Calculated properties

r²SCAN run on Ag2GeS3 (space group Cmc2_1, #36) finished: Vzz(Ag) = 4.25 ×10²¹ V/m², EFG asymmetry (Ag) = 0.94, Vzz(Ge) = -9.36 ×10²¹ V/m², EFG asymmetry (Ge) = 0.70, absolute value of eQV_zz/h at the germanium nucleus = 44.3 MHz, highest NQR transition frequency for Ge = 7.09 MHz
r²SCAN+U run on MgTi8O16 (space group P1) finished: Vzz(Mg) = -2.09 ×10²¹ V/m², EFG asymmetry (Mg) = 0.67, absolute value of eQV_zz/h at the magnesium nucleus = 10.0 MHz, highest NQR transition frequency for Mg = 2.80 MHz